Task: estimate the r2SCAN+rVV10 result for palladium on the copper site (Pd_Cu) in 2H delafossite copper aluminum oxide (1 in 8).
Answer: net spin moment of the cell 1 μB and largest spin moment on one atom 0.345 μB

Task: estimate the LDA result for a neutral native nitrogen interstitial (N_i) in PbC2N2S2 (space group C2/c) (28-atom cell).
Answer: net spin moment of the cell 1 μB and largest spin moment on one atom 0.296 μB

Task: estimate the HSEsol result for zirconium on the hafnium site (Zr_Hf) in ScHfCoZn (space group P4mm) (25% Zr) (remark: doubtful).
Answer: net spin moment of the cell 4.198 μB and largest spin moment on one atom 1.716 μB

Task: estimate the mBEEF result for copper on the magnesium site (Cu_Mg) in Mg6SnO8 (space group Fm-3m) (1 in 24).
Answer: net spin moment of the cell 1 μB and largest spin moment on one atom 0.698 μB

Task: estimate the HSE06 result for platinum on the zinc site (Pt_Zn) in zinc-blende ZnTe (1 in 16) (remark: doubtful).
Answer: net spin moment of the cell 0.250 μB and largest spin moment on one atom 0.081 μB

Q: What does TM give for a neutral platinum-site vacancy (V_Pt) in SrPtO3 (space group Cmcm) (30-atom cell)?
A: The net spin moment of the cell is 4 μB and the largest spin moment on one atom is 0.417 μB.

Q: What does r2SCAN give for neutral antisite aluminum on the phosphorus sublattice (Al_P) (site 2 of 4) in GaAl4P4As (space group Cm) (30-atom cell)?
A: The net spin moment of the cell is 1.997 μB and the largest spin moment on one atom is 0.179 μB.

Q: What does PBEsol give for Ga substituting for Zn (site 2 of 4) in Mg2Zn4S5Se (space group Cm) (1 in 12) (remark: doubtful)?
A: The net spin moment of the cell is 0.252 μB and the largest spin moment on one atom is 0.056 μB.

Q: What does r2SCAN give for manganese on the silver site (Mn_Ag) in K2AgAs (space group Cmcm) (25% Mn)?
A: The net spin moment of the cell is 4 μB and the largest spin moment on one atom is 3.894 μB.

Task: estimate the AM05 result for sulfur on the oxygen site (S_O) (4-fold site) in La2Ni2O5 (space group C2/c) (1 in 20) (remark: doubtful: the moment doesn't fit the electron count, so bands are partly filled on this k-mesh).
Answer: net spin moment of the cell 5.763 μB and largest spin moment on one atom 1.121 μB

Task: estimate the rVV10 result for selenium on the iodine site (Se_I) (site 3 of 6) in magnesium iodide (space group P3m1) (1 in 24).
Answer: net spin moment of the cell 1 μB and largest spin moment on one atom 0.464 μB

Q: What does PBEsol give for manganese on the niobium site (Mn_Nb) in Ba2LaNbO6 (space group C2/m) (1 in 4)?
A: The net spin moment of the cell is 2 μB and the largest spin moment on one atom is 1.815 μB.

Q: What does r2SCAN give for chlorine on the sulfur site (Cl_S) (next to 1 Sb) in Rb2Ba3Cu2Sb2S10 (space group P-1) (1 in 20)?
A: The net spin moment of the cell is 1 μB and the largest spin moment on one atom is 0.254 μB.

Q: What does r2SCAN give for nickel on the copper site (Ni_Cu) (site 2 of 2) in monoclinic dicopper tin trisulfide (1 in 12) (remark: doubtful: the moment doesn't fit the electron count, so bands are partly filled on this k-mesh)?
A: The net spin moment of the cell is 1.111 μB and the largest spin moment on one atom is 0.855 μB.

Q: What does vdW-DF-C09 give for neutral antisite nitrogen on the bromine sublattice (N_Br) in Li5NBr2 (space group Immm) (40-atom cell)?
A: The net spin moment of the cell is 2 μB and the largest spin moment on one atom is 0.784 μB.

Task: estimate the r2SCAN result for vanadium on the tin site in BeAg2SnS4 (space group I-4) (1 in 4).
Answer: net spin moment of the cell 1 μB and largest spin moment on one atom 1.064 μB

Q: What does r2SCAN+rVV10 give for tellurium on the bromine site (Te_Br) (next to 2 Mg and 1 Ni) in Mg2NiBr6 (space group C2/m) (1 in 18)?
A: The net spin moment of the cell is 5 μB and the largest spin moment on one atom is 1.553 μB.

Q: What does LAK give for a neutral sulfur-site vacancy (V_S) (4-fold site) in picotpaulite (Fe2TlS3) (24-atom cell) (remark: doubtful: the cells may be in different spin or electronic states, so their differences needn't come from the stated change)?
A: The net spin moment of the cell is 29.72 μB.

Task: estimate the r2SCAN+rVV10 result for Co substituting for Sn in kesterite Cu2ZnSnSe4 (space group I-4) (1 in 5) (remark: doubtful: the moment doesn't fit the electron count, so bands are partly filled on this k-mesh).
Answer: net spin moment of the cell 1.222 μB and largest spin moment on one atom 2.147 μB

Task: estimate the r2SCAN result for oxygen on the phosphorus site (O_P) (next to 3 Ca and 4 Zn) in Ca2Zn2P3 (space group P-1) (1 in 12) (remark: doubtful: the moment doesn't fit the electron count, so bands are partly filled on this k-mesh).
Answer: net spin moment of the cell 0.556 μB and largest spin moment on one atom 0.046 μB

Task: estimate the r2SCAN result for antimony on the selenium site (Sb_Se) in Cd2SnSe4 (space group I-42m) (1 in 20).
Answer: net spin moment of the cell 1 μB and largest spin moment on one atom 0.387 μB

Task: estimate the PBEsol result for neutral antisite manganese on the chlorine sublattice (Mn_Cl) in a sheet of CaMnCl6 (32-atom cell) (remark: doubtful: a label or description may not fit the structure that was computed).
Answer: net spin moment of the cell 20 μB and largest spin moment on one atom 4.318 μB

Q: What does mTASK give for arsenic on the silicon site (As_Si) in TaIrSi (space group F-43m) (1 in 16) (remark: doubtful: the moment doesn't fit the electron count, so bands are partly filled on this k-mesh)?
A: The net spin moment of the cell is 0.756 μB and the largest spin moment on one atom is 0.052 μB.

Task: estimate the PBEsol result for Co substituting for Ge in Ni2GeO4 (space group Fd-3m) (1 in 8).
Answer: net spin moment of the cell 33 μB and largest spin moment on one atom 2.050 μB

Task: estimate the PBEsol result for magnesium on the tin site (Mg_Sn) in L12 Pd3Sn (1 in 8) (remark: doubtful).
Answer: net spin moment of the cell 0.192 μB and largest spin moment on one atom 0.009 μB

Q: What does r2SCANh give for silver on the cadmium site (Ag_Cd) in CdSnGe2O7 (space group Imma) (1 in 4)?
A: The net spin moment of the cell is 1 μB and the largest spin moment on one atom is 0.477 μB.

Q: What does optB88-vdW give for ruthenium on the cobalt site (Ru_Co) (site 6 of 8) in Co4Ni2Cu (space group P3m1) (12.5% Ru) (remark: doubtful)?
A: The net spin moment of the cell is 12.8 μB.

Q: What does r2SCAN give for Sc substituting for Ge in GeSe2 (space group I-42d) (1 in 10)?
A: The net spin moment of the cell is 0.925 μB and the largest spin moment on one atom is 0.063 μB.

Q: What does r2SCAN give for a neutral Ni vacancy in Ba4NiO6 (space group R-3c) (44-atom cell)?
A: The net spin moment of the cell is 4 μB and the largest spin moment on one atom is 0.198 μB.

Q: What does MN15 give for a neutral Pb-on-Cr antisite in K2PbCr2O8 (space group R-3m) (26-atom cell)?
A: The net spin moment of the cell is 2 μB and the largest spin moment on one atom is 0.418 μB.

Task: estimate the r2SCAN result for iron on the aluminum site (Fe_Al) (site 2 of 2) in In5Al2As7 (space group P1) (1 in 4).
Answer: net spin moment of the cell 5 μB and largest spin moment on one atom 3.629 μB

Task: estimate the r2SCAN result for gallium on the mercury site (Ga_Hg) in MgCd2HgTe4 (space group I-42m) (1 in 4) (remark: doubtful).
Answer: net spin moment of the cell 0.500 μB and largest spin moment on one atom 0.130 μB